YAgPb [P-62m], r2SCAN structure by HSE06 + Boltzmann transport with a constant relaxation time (remark: the same calculation in r2SCAN missed its lab check on Hall coefficients for a constant mean free path; so anisotropic that a polycrystal's value can lie far from the mean) → weak-field ordinary Hall coefficient at 295 K with the magnetic field along the a axis -64.7 ×10⁻¹⁰ m³/C, 295 K low-field ordinary Hall coefficient (B along c, electrons negative, holes positive) 229 ×10⁻¹⁰ m³/C, direction-averaged ordinary low-field Hall coefficient RH at 295 K (negative for electrons) 33.1 ×10⁻¹⁰ m³/C
CsRu2As2 [I4/mmm], r2SCAN structure by HSE06 + Boltzmann transport with a constant relaxation time (remark: the same calculation in r2SCAN missed its lab check on Hall coefficients for a constant mean free path; so anisotropic that a polycrystal's value can lie far from the mean) → weak-field ordinary Hall coefficient at 295 K with the magnetic field along the a axis 3.64 ×10⁻¹⁰ m³/C, 295 K low-field ordinary Hall coefficient (B along c, electrons negative, holes positive) 6.79 ×10⁻¹⁰ m³/C, direction-averaged ordinary low-field Hall coefficient RH at 295 K (negative for electrons) 4.69 ×10⁻¹⁰ m³/C
Ni7Hf3 [No. 2], r2SCAN-optimized geometry with lattice parameters a < b < c by r2SCAN + Boltzmann transport with a constant relaxation time (remark: this method missed its lab check on Hall coefficients for a constant mean free path) → direction-averaged ordinary low-field Hall coefficient RH at 295 K (negative for electrons) 3.95 ×10⁻¹⁰ m³/C
Rh5Ti3 [No. 55], r2SCAN-optimized geometry with lattice parameters c < a < b by r2SCAN + SOC + Boltzmann transport with a constant mean free path (remark: the same calculation in r2SCAN missed its lab check) → weak-field ordinary Hall coefficient at 295 K with the magnetic field along the a axis 5.04 ×10⁻¹⁰ m³/C, ordinary Hall coefficient R0 at 295 K in a weak field parallel to b (negative for electron-like carriers) 0.209 ×10⁻¹⁰ m³/C, 295 K low-field ordinary Hall coefficient (B along c, electrons negative, holes positive) 4.54 ×10⁻¹⁰ m³/C, direction-averaged ordinary low-field Hall coefficient RH at 295 K (negative for electrons) 3.26 ×10⁻¹⁰ m³/C
ScPtGa [Pnma], r2SCAN structure, axes b < a < c by HSE06 + Boltzmann transport with a constant mean free path (remark: the same calculation in r2SCAN missed its lab check; a component's sign depends on the scattering that is assumed; so anisotropic that a polycrystal's value can lie far from the mean) → weak-field ordinary Hall coefficient at 295 K with the magnetic field along the a axis 3.25 ×10⁻¹⁰ m³/C, ordinary Hall coefficient R0 at 295 K in a weak field parallel to b (negative for electron-like carriers) -0.069 ×10⁻¹⁰ m³/C, 295 K low-field ordinary Hall coefficient (B along c, electrons negative, holes positive) -0.350 ×10⁻¹⁰ m³/C, direction-averaged ordinary low-field Hall coefficient RH at 295 K (negative for electrons) 0.943 ×10⁻¹⁰ m³/C
Hf3Sb [No. 82], DFT-r2SCAN optimised crystal structure by r2SCAN + Boltzmann transport with a constant relaxation time (remark: this method missed its lab check on Hall coefficients for a constant mean free path; so anisotropic that a polycrystal's value can lie far from the mean) → weak-field ordinary Hall coefficient at 295 K with the magnetic field along the a axis -17.9 ×10⁻¹⁰ m³/C, 295 K low-field ordinary Hall coefficient (B along c, electrons negative, holes positive) -5.94 ×10⁻¹⁰ m³/C, direction-averaged ordinary low-field Hall coefficient RH at 295 K (negative for electrons) -13.9 ×10⁻¹⁰ m³/C
MoRh2O6 [No. 136], DFT-r2SCAN optimised crystal structure by LAK + Boltzmann transport with a constant mean free path (remark: the same calculation in r2SCAN missed its lab check; it has a gap, or nearly one, in some functional, so may be no metal; the mean Hall coefficient's sign depends on the scattering that is assumed) → weak-field ordinary Hall coefficient at 295 K with the magnetic field along the a axis 29.2 ×10⁻¹⁰ m³/C, 295 K low-field ordinary Hall coefficient (B along c, electrons negative, holes positive) -13.6 ×10⁻¹⁰ m³/C, direction-averaged ordinary low-field Hall coefficient RH at 295 K (negative for electrons) 14.9 ×10⁻¹⁰ m³/C
Ni13In9 [C2/m], r2SCAN structure, axes b < c < a by PBEsol + Boltzmann transport with a constant relaxation time (remark: the same calculation in r2SCAN missed its lab check on Hall coefficients for a constant mean free path) → direction-averaged ordinary low-field Hall coefficient RH at 295 K (negative for electrons) -0.792 ×10⁻¹⁰ m³/C
OsTiGe [No. 46], r2SCAN-optimized geometry with lattice parameters c < a < b by PBEsol + Boltzmann transport with a constant mean free path (remark: the same calculation in r2SCAN missed its lab check; the mean Hall coefficient's sign depends on the scattering that is assumed; so anisotropic that a polycrystal's value can lie far from the mean) → weak-field ordinary Hall coefficient at 295 K with the magnetic field along the a axis -1.41 ×10⁻¹⁰ m³/C, ordinary Hall coefficient R0 at 295 K in a weak field parallel to b (negative for electron-like carriers) 9.89 ×10⁻¹⁰ m³/C, 295 K low-field ordinary Hall coefficient (B along c, electrons negative, holes positive) -8.46 ×10⁻¹⁰ m³/C, direction-averaged ordinary low-field Hall coefficient RH at 295 K (negative for electrons) 0.008 ×10⁻¹⁰ m³/C
GaCa [No. 63], r2SCAN-relaxed structure, a < c < b by r2SCAN + SOC + Boltzmann transport with a constant mean free path (remark: the same calculation in r2SCAN missed its lab check; the lattice has imaginary phonons at 295 K in one or more functionals; so anisotropic that a polycrystal's value can lie far from the mean) → weak-field ordinary Hall coefficient at 295 K with the magnetic field along the a axis 16.5 ×10⁻¹⁰ m³/C, ordinary Hall coefficient R0 at 295 K in a weak field parallel to b (negative for electron-like carriers) -1.03 ×10⁻¹⁰ m³/C, 295 K low-field ordinary Hall coefficient (B along c, electrons negative, holes positive) -1.37 ×10⁻¹⁰ m³/C, direction-averaged ordinary low-field Hall coefficient RH at 295 K (negative for electrons) 4.70 ×10⁻¹⁰ m³/C
3R-Ta2CS2, DFT-r2SCAN optimised crystal structure by HSE06 + Boltzmann transport with a constant mean free path (remark: the same calculation in r2SCAN missed its lab check; without dispersion, so weakly bound layers or chains may lie too far apart; so anisotropic that a polycrystal's value can lie far from the mean; numerically unsure, as it hardly conducts in one direction) → weak-field ordinary Hall coefficient at 295 K with the magnetic field along the a axis 6.90 ×10⁻¹⁰ m³/C, 295 K low-field ordinary Hall coefficient (B along c, electrons negative, holes positive) -2.27 ×10⁻¹⁰ m³/C, direction-averaged ordinary low-field Hall coefficient RH at 295 K (negative for electrons) 3.84 ×10⁻¹⁰ m³/C
Os2Hf [No. 194], DFT-r2SCAN optimised crystal structure by HSE06 + Boltzmann transport with a constant relaxation time (remark: the same calculation in r2SCAN missed its lab check on Hall coefficients for a constant mean free path) → weak-field ordinary Hall coefficient at 295 K with the magnetic field along the a axis 3.42 ×10⁻¹⁰ m³/C, 295 K low-field ordinary Hall coefficient (B along c, electrons negative, holes positive) -7.47 ×10⁻¹⁰ m³/C, direction-averaged ordinary low-field Hall coefficient RH at 295 K (negative for electrons) -0.211 ×10⁻¹⁰ m³/C
RhYB4 [No. 55], r2SCAN-optimized geometry with lattice parameters c < a < b by r2SCAN + SOC + Boltzmann transport with a constant relaxation time (remark: the same calculation in r2SCAN missed its lab check on Hall coefficients for a constant mean free path; the mean Hall coefficient's sign depends on the scattering that is assumed) → weak-field ordinary Hall coefficient at 295 K with the magnetic field along the a axis 2.68 ×10⁻¹⁰ m³/C, ordinary Hall coefficient R0 at 295 K in a weak field parallel to b (negative for electron-like carriers) 5.98 ×10⁻¹⁰ m³/C, 295 K low-field ordinary Hall coefficient (B along c, electrons negative, holes positive) -3.90 ×10⁻¹⁰ m³/C, direction-averaged ordinary low-field Hall coefficient RH at 295 K (negative for electrons) 1.58 ×10⁻¹⁰ m³/C
InIrLi2 [No. 216] by r2SCAN + Boltzmann transport with electron-phonon scattering (remark: this method missed its lab check on Hall coefficients for a constant mean free path) → 295 K ordinary Hall coeff. (low field, − for electrons, + for holes) 1.24 ×10⁻¹⁰ m³/C, μ_Hall (T = 295 K, e-ph scattering only) 16 cm²/Vs
Nb3Rh [Pm-3n], r2SCAN structure by r2SCAN + SOC + Boltzmann transport with a constant relaxation time (remark: the same calculation in r2SCAN missed its lab check on Hall coefficients for a constant mean free path) → 295 K ordinary Hall coeff. (low field, − for electrons, + for holes) -0.110 ×10⁻¹⁰ m³/C
Sc2RuIn [P4/mmm], r2SCAN structure by r2SCAN + SOC + Boltzmann transport with a constant mean free path (remark: the same calculation in r2SCAN missed its lab check) → weak-field ordinary Hall coefficient at 295 K with the magnetic field along the a axis 2.86 ×10⁻¹⁰ m³/C, 295 K low-field ordinary Hall coefficient (B along c, electrons negative, holes positive) 9.46 ×10⁻¹⁰ m³/C, direction-averaged ordinary low-field Hall coefficient RH at 295 K (negative for electrons) 5.06 ×10⁻¹⁰ m³/C